Simulation summary

crystal  system  method  Born effective charge Z* of Nb (average) [e]  Born effective charge Z* of Hf (average) [e]  Born effective charge Z* of Zr (average) [e]  Born effective charge Z* of O (average) [e]  Born effective charge Z* of N (average) [e]
cation–anion codoped Pca2₁ Hf0.5Zr0.5O2 (Nb on 12.5% of cation sites, N on 6.25% of anion sites)  fully relaxed, single Hf14Zr14Nb4O60N4 SQS  r2SCAN+rVV10  6.09  5.29  5.42  -2.69  -3.23